* GaAlNP (R3m), (11-20) surface, 3.5 Å film: PBE+D3(BJ) ionization energy 5.86 eV
* MoRuN2 (P63/mmc), (11-20) surface, 5.7 Å film: optB88-vdW density of states within about 0.2 eV of the Fermi energy 0.612 states/eV per atom
* (100) ordered InSe0.5S0.5 surface (Pmn21, #31), 4.0 Å film: RPBE ionization energy 5.36 eV
* ordered Cd0.75Hg0.25Te (Pm-3m, #221): DFT-LDA (remark: doubtful) density of states within about 0.4 eV of the Fermi energy 0.401 states/eV per atom
* Cs2AgInBr6 (I4/mmm), neutral Cs vacancy, 30-atom cell, from the pure elements: GGA-PBE energy of formation 4.59 eV
* ordered In0.5Al0.25Ga0.25P0.5As0.5 (Fmm2, #42), lead incorporated on the aluminum sublattice (Pb_{Al}), 1 in 4: PET-OMat-S (machine-learned potential) substitution energy E_sub 1.77 eV
* Ti, slab model of the (0001) surface, about 9 Å thick, with Ag for the outermost Ti: GGA-PBEsol mean nearest-neighbour distance 2.781 angstrom, thickness between the outermost atoms 6.714 angstrom, distance from a substituted site to the nearest host atom in the film 2.824 angstrom
* SnSi4C5 (R3m): PET-OMat-S (machine-learned potential) compression modulus 179 GPa
* (010) MgSiP2 surface (Pna21, #33), 8.1 Å film: GGA-PBEsol EA 4.06 eV
* CaGaN (P4/nmm, #129), zinc incorporated on the gallium sublattice (Zn_{Ga}), 25% Zn: GGA-PBE a-axis length 3.570 angstrom, c 7.665 angstrom, average nearest-neighbor distance at the doped site 1.897 angstrom, atomic volume change ΔΩ/Ω_0 -0.209 %
* (0001) β-Si3N4 surface, 5.9 Å film: PBE0@PBE EA 3.05 eV; vs experimental value: Si3N4 (amorphous): electron affinity 2.1 eV
* Sn2GeSiO8 (Cmm2), (010) surface, 9.6 Å film: GGA-PBEsol mean nearest-neighbour distance 1.838 angstrom, film thickness (nucleus to nucleus) 9.051 angstrom, shortest interatomic distance 1.692 angstrom
* RhIrO4 (Cmmm), (100) surface, 9.6 Å film: r²SCAN (remark: doubtful: it includes the strain energy of another functional's geometry) surface energy γ 1.87 J/m2
* (11-20) ordered Al0.5Ga0.5P surface (P3m1, #156), 5.8 Å film: GGA-PBE ionization energy 5.72 eV
* NaCdO2 (R-3m, #166), manganese incorporated on the cadmium sublattice (Mn_{Cd}), 25% Mn: GGA-PBEsol (remark: doubtful) density of states within about 0.4 eV of the Fermi energy 0.443 states/eV per atom, spin polarisation in the vicinity of the Fermi level 58.16 %
* MoO3-II, 2D slab, 2 layers: HSE06@PBE EA 6.29 eV; vs experimental value: MoO3 (Pnma): electron affinity 6.4 eV